DFT results

HfVS3Se [No. 6] was studied in rVV10, where its min. optical phonon freq. at Γ (imag. as negative) equals 75.29 cm^-1.
ZrSn2O6 [No. 162] was studied in MACE-MPA-0 (machine-learned potential), where its VRH shear modulus G equals 88.86 GPa, its aggregate Young's modulus Y (VRH) equals 228.7 GPa, its C11 equals 300.4 GPa, its C12 equals 132.5 GPa, its C13 equals 135.6 GPa and its C33 equals 221.1 GPa.
As4Te3S3 [No. 8] was studied in HSE06+D3, where its volume per atom equals 25 Å³/atom.
Within DFT (PBEsol), VFeIrNi [No. 47] (+1% biaxial strain in the (001) plane) (remark: doubtful) is found to have a volume per atom of 12 Å³/atom.
Within DFT (PBEsol), SmSc2O4Cl [P4/mmm] is found to have a net spin moment of 0.6 Bohr magnetons per atom.
Within SevenNet-0 (machine-learned potential), Sn2GeC [No. 122] is found to have a formation energy of 0.6 eV atom⁻¹.
Within PBEsol+D3(BJ), AlInTe3 [No. 160] is found to have a computed band gap of 0.7 eV.
Within DFT (PBEsol), Sc2C [P-3m1] is found to have a DOS within ~0.2 eV of EF of 0.906 states/eV per atom and a Fermi-surface average of vF of 2.114 10⁵ m/s.
Within PET-OMAD-S (machine-learned potential), Ti2RuSi2 [No. 127] (-0.8% uniaxial strain along [100]) is found to have an E_strained − E_unstrained of 0.420 meV per atom and an axial stress under uniaxial loading (tensile positive) of -1.226 GPa.
Within DFT (r2SCAN), CaCdMg4Cu4 [No. 2] is found to have a DOS within ~0.2 eV of EF of 0.403 states/eV per atom.
Within rVV10, C12H12N2Te2 [No. 2] (at 6 GPa) (remark: doubtful: the cell isn't fully relaxed) is found to have a me* of 0.58 m0.
ScGa5B2N8 [No. 156] was studied in DFT (PBEsol), where its hole effective mass mh* harmonically averaged over directions equals 0.691 m0.
BeHg3TeS3 [No. 38] was studied in PBEsol0, where its computed band gap equals 1.4 eV.
NaBa2O6I [Fm-3m] was studied in SevenNet-l3i5 (machine-learned potential), where its bulk modulus equals 77 GPa.
Within DFT (PBEsol), NiCo6Ag [No. 123] is found to have a volume per atom of 11 Å³/atom.
AuCu2GaS4 [No. 42] was studied in hybrid DFT (HSE06), where its DOS within ~0.4 eV of EF equals 0.454 states/eV per atom.
Within DFT (r2SCAN), Ag4NiIn3 [No. 10] (+1% biaxial strain in the (100) plane) is found to have a computed band gap of 0.0 eV.
NbW2Al6 [No. 21] (at 6 GPa) was studied in PBEsol+SOC, where its DOS within ~0.2 eV of EF equals 0.730 states/eV per atom.
hexagonal zinc monoselenide (-2.25% uniaxial strain along [1-100], other dimensions held) was studied in HISS, where its computed band gap equals 2.9 eV. In experiments on unstrained ZnSe (wurtzite, P63mc), the band gap is 2.8 eV.
Within PET-OMat-S (machine-learned potential), VPt5Ag2 [I4/mmm] is found to have a bulk modulus of 180 GPa.
Within DFT (r2SCAN), CsNa2TaSe3O [No. 8] is found to have a volume per atom of 29 Å³/atom.
Within HSEsol, Co2Ga2Se5 [No. 164] (on the lattice of Mn2Ga2Se5) is found to have a net spin moment of 0.2 Bohr magnetons per atom.
Within DFT (r2SCAN), Sr2LuIn3O8 [No. 166] is found to have a computed Eg^dir of 2.585 eV.
Within MACE-MPA-0 (machine-learned potential), Ti2FeIr2CuGa2 [P-4m2] (-1.5% biaxial strain in the (001) plane, other dimensions held) is found to have an E_strained − E_unstrained of 8.787 meV per atom and a ⟨σ∥⟩ (tension positive) of -7.184 GPa.
V2IrNi2Si4 [No. 156] (+2% uniaxial strain along [0001]) was studied in DFT (PBEsol), where its volume per atom equals 14 Å³/atom.
ZnCd3S4 [No. 6] was studied in PET-OMat-S (machine-learned potential), where its volume per atom equals 25 Å³/atom.
AgLiZnGeTe4 [No. 82] was studied in PET-OMAD-S (machine-learned potential), where its bulk modulus equals 37 GPa.
Within DFT (r2SCAN), Fe6Ga2N [P4/mmm] (+2.4% biaxial strain in the (001) plane) (remark: doubtful) is found to have an E_strained − E_unstrained of 8.979 meV per atom and a ⟨σ∥⟩ (tension positive) of 4.241 GPa.
Within hybrid DFT (HSE06), La3Rh2ZnGa2 [No. 8] is found to have a computed band gap of 0.0 eV.
carbon bisulfide (CS2) [No. 136] was studied in HSE03, where its computed Eg^dir equals 3.833 eV.
FeCo3 [No. 139] was studied in DFT (PBEsol), where its C12 equals 190.0 GPa, its C13 equals 195.3 GPa, its C33 equals 306.1 GPa, its C44 equals 147.9 GPa, its maximum spin magnetic moment on a single atom equals 2.513 Bohr magnetons and its Poisson's ratio from the Hill-averaged bulk and shear moduli equals 0.310.
Within DFT (r2SCAN), Sc5HfAu4 [P4/mmm] is found to have a C33 of 136.8 GPa, a C44 of 57.64 GPa, a Poisson's ratio from the Hill-averaged bulk and shear moduli of 0.314, a polycrystalline longitudinal sound velocity of 4.079 km/s, a transverse sound velocity vt of the polycrystalline aggregate of 2.125 km/s and a Debye temperature from elastic wave velocities of 260.1 K.